First-principles data

When RhCo₅ in P-62m, no. 189 is calculated with MACE-MPA-0 (machine-learned potential), the cell volume per atom is 11.6 Å^3/atom.
When CuSiP₂ in I-42d, no. 122 (uniaxially strained by -3.6% along [100]) is calculated with HSE06 hybrid DFT, the DOS within ~0.2 eV of EF is 0.410 states/eV per atom.